compound  symmetry  case  theory  remark  result
MnPtPaO6  C2/c  T = 300 K  r2SCAN meta-GGA  -  frequency below which heat is carried in 100 nm grains (50%) 74 cm-1; frequency below which heat is carried in 100 nm grains (90%) 286 cm-1
AlPSe3S  P1  -  r²SCAN+rVV10  -  vibrational free energy (50 K) 41 meV/atom; vibrational free energy (100 K) 37 meV/atom; vibrational free energy (200 K) 20 meV/atom; vibrational free energy (298 K) -8 meV/atom; vibrational free energy (600 K) -132 meV/atom; vibrational free energy (1000 K) -356 meV/atom
chalcopyrite BeGeP2  -  -  r2SCAN meta-GGA  signs depend on the cell's orientation  piezoelectric stress coefficient (e14) -0.14 C/m²; piezoelectric stress coefficient (e36) -0.13 C/m²
La2B8O15  P2/c  -  r2SCAN meta-GGA  without LO-TO splitting  highest zone-center phonon 1289 cm-1